Compound  Case  Theory  Remark  Result
the product complex of the gas-phase ligand exchange Zn(CH3)2 + AlH3 → ZnH(CH3) + AlH2(CH3)  singlet  r2SCAN-D4//ωB97X-D3(BJ)  not checked against measurements  ΔH_298 with respect to the isolated reactants -126.9 kJ mol⁻¹
the third transition state in the aqueous cleavage of the Mo-O bond of MoO2(OH)-OMoO2OH (a cluster model of MoO3) by H2O2 (keeping its O-O bond)  3 further explicit waters, etchant at 1 mol/L, a path on which the metal first binds the new group; at this point: Mo-O breaks  ωB97M-V/SMD//B3LYP-D4  -  Wiberg bond index (WBI) for the Mo-O bond to the departing group 0.05; IAO atomic charge at the Mo centre 1.92 e; IAO charge q(O) of the leaving atom -0.74 e
dissociative electron attachment to gas-phase FeI(CO) yielding Fe(CO)⁻ + I  -  ωB97M-V//ωB97X-D3(BJ)  not checked against measurements; spin-contaminated  0 K thermochemical threshold energy 2.76 eV
tetragonal HfO2 (P42/nmc) whose O sites are 1.56% vacant, uncompensated  clamped to the polar phase's (111) plane at 0% biaxial strain, in its own lowest orientation, Hf32O63 cell  r2SCAN+rVV10  -  mean Bader net atomic charge on hafnium 2.70 e; mean Bader net atomic charge on oxygen -1.37 e
reaction 5/2 RuSi(s) + [RuF5]2(g) → 9/2 Ru(s) + 5/2 SiF4(g)  -  RPBE//rev-vdW-DF2  this method missed its lab check, putting depositions too far uphill  reaction energy without zero-point or thermal corrections -15.63 eV; Gibbs reaction energy at 200 °C, all gases at 1 bar each -16.57 eV; Gibbs reaction energy at 300 °C, all gases at 1 bar each -16.76 eV; Gibbs reaction energy at 400 °C, all gases at 1 bar each -16.94 eV
H2O adsorption on fluorinated bixbyite In2O3(111), F coverage 10.1 nm⁻²  coverage 0.56 per nm², intact  r2SCAN+rVV10  one of several forms of this termination; a bond of the surface opens  total Bader charge summed over the adsorbate atoms, net of nuclear charge 0.09 e; adsorption-induced vacuum level shift -0.28 eV
reaction of GeH3-OH with HCl in water that breaks the Ge-O bond  3 further explicit waters, etchant at 1 mol/L, its parts already together, associative path  DLPNO-CCSD(T)/CBS//B3LYP-D4 plus ωB97M-V/SMD solvation  this method missed its lab check  Gibbs free energy of association of the separated reactants into the reactant complex at 25 °C 8.0 kJ mol⁻¹; G(TS1) − ΣG(isolated reactants) at 25 °C (Ge–Cl bond formation and 2 H transfers) 32.1 kJ mol⁻¹; ΔG of the adduct intermediate with respect to the separate reactants at 25 °C -5.4 kJ mol⁻¹; Gibbs free energy change from the separated reactants to the product complex at 25 °C -9.5 kJ mol⁻¹
amorphous oxide with a metal composition of In:Ga:Zn = 1:2:1  O atom (bonded to 1 In, 1 Ga and 1 Zn; 2.21 Å from the defect) at an O vacancy (charge +2; the missing O was bonded to 1 In and 2 Ga; nearest metals Ga at 2.0 Å, In at 2.4 Å, Ga at 2.6 Å, Zn at 2.6 Å and In at 3.2 Å)  LAK on r2SCAN geometries  such values missed their lab check; a learned potential made the glass; includes a lasting rearrangement of the glass  C_Q(¹⁷O) 5.61 MHz